## elementary step *AlH₂(N(CH₃)₃) → *AlH₂ + *N(CH₃)₃ on the (111) surface of copper
harmonic transition-state theory on r²SCAN+rVV10//rev-vdW-DF2 results
remark: the same calculation in rev-vdW-DF2 missed its lab check on barriers
log10 of the rate constant of the forward reaction in s⁻¹ at 200 °C: 5.1
log10 of the rate constant of the forward reaction in s⁻¹ at 300 °C: 6.6
log10 of the rate constant of the forward reaction in s⁻¹ at 400 °C: 7.6
log10 of the reverse rate coefficient in s⁻¹ per surface site at 300 °C, for unit coverages of the reacting species: 9.0